Simulation summary

When a GaSe-type AlTe monolayer on a polar α-In2Se3 monolayer (1×1 on 1×1 cells, the polar layer strained to fit, the polar layer's dipole away from GaSe-type AlTe, which lies on its sixfold side) is calculated with rev-vdW-DF2 with spin-orbit coupling (remark: not checked against measurements), the valence band edge of GaSe-type AlTe relative to the vacuum below the polar layer is -4.664 eV, the conduction band offset (GaSe-type AlTe's edge minus the polar layer's) is 1.478 eV and the conduction band edge of GaSe-type AlTe relative to the vacuum below the polar layer is -2.978 eV.